compound, symmetry, functional, result
AgIrBa₂C, P4/mmm, DFT-r2SCAN, field gradient Vzz (Ir) -91.3 ×10²¹ V/m²; field gradient's asymmetry (Ir) 0.00
Ba3Au2As4, C2/m, r2SCAN+rVV10, field gradient Vzz (Au) 42.1 ×10²¹ V/m²; field gradient's asymmetry (Au) 0.63; quadrupole coupling size (Au) 557 MHz; highest NQR line (Au) 297 MHz
Ga₂PtY₈, C2/m, DFT-r2SCAN, field gradient Vzz (Pt) -2.74 ×10²¹ V/m²; field gradient's asymmetry (Pt) 0.05
Zn₃IrTi, P2₁/m, DFT-r2SCAN, field gradient Vzz (Ir) 15.3 ×10²¹ V/m²; field gradient's asymmetry (Ir) 0.24
Ba5Au2Zn, I4/mcm, DFT-r2SCAN, field gradient Vzz (Au) -10.2 ×10²¹ V/m²; field gradient's asymmetry (Au) 0.99; quadrupole coupling size (Au) 135 MHz; highest NQR line (Au) 77.7 MHz; field gradient Vzz (Zn) -1.77 ×10²¹ V/m²
MgAuGa, Pnma, DFT-r2SCAN, field gradient Vzz (Au) 20.3 ×10²¹ V/m²; field gradient's asymmetry (Au) 0.59
MgHf2Ir2, P4/mbm, DFT-r2SCAN, field gradient Vzz (Hf) 21.0 ×10²¹ V/m²
PtFe₂V, P4/mmm, DFT-r2SCAN, field gradient Vzz (Pt) -6.91 ×10²¹ V/m²; field gradient's asymmetry (Pt) 0.00